Calculated properties

| Formula | Case | Functional | Remark | Result | measured |
|---|---|---|---|---|---|
| rhombohedral barium titanate | ε_[0001] = +2%, uniaxial | GW (G0W0@LDA) | - | calculated bandgap energy 4.5 eV | BaTiO3 (P4mm): band gap 3.3 eV (n-type) |
| SnPbSeTe | sheet | PBE | doubtful | ionization energy 4.3 eV | - |